First-principles data

r2SCAN predicts that Ba2SnMo2N4 (P21) (remark: the magnetic order is undecided) has a maximum magnetic moment on an individual atom of 0.06 μB, a saturation magnetization of 0.00 T, a magnitude of the spin polarization at the Fermi level of 3 % and a ferromagnetic stabilization energy relative to the lowest competing magnetic order of 2 meV per magnetic atom.
r2SCAN predicts that NiPtZr (#62) has a density ρ of 11.68 g/cm3, a ΔE vs. competing phases of 124 meV atom⁻¹, an E_coh of 6.09 eV atom⁻¹ and a total DOS at the Fermi energy of 0.54 per eV per atom.
r2SCAN predicts that the (0001) surface plane of Cu4MgY (#186) has a surface energy γ of 1.4 J m-2.
r2SCAN+rVV10 predicts that InSbSe5Si (#14) has a formation energy of -0.4 eV atom⁻¹.